First-principles data

r²SCAN+rVV10 run on hydroxylated bixbyite Y2O3(111), with 3.1 bridging OH per nm², etch step *Y + *OH + HF(g) + HF(g) → *Y-F + HF(g) + H2O(g) (HF turning OH into H2O, with a second HF as the proton's relay), periodic surface cell, 1.94 nm² in area (remark: the saddle covers only a later part of the step; the saddle may be that of another motion) finished: Y-F distance at the transition state (a bond that the reaction forms) = 2.30 Å, F-H distance at the transition state (a bond that the reaction forms) = 1.02 Å, O-H distance at the transition state (a bond that the reaction forms) = 0.96 Å, F-H distance at the transition state (a bond that the reaction breaks, shorter of two) = 1.30 Å, F-H distance at the transition state (a bond that the reaction breaks, longer of two) = 3.54 Å, O-Y distance at the transition state (a bond that the reaction breaks, shortest of 3) = 2.42 Å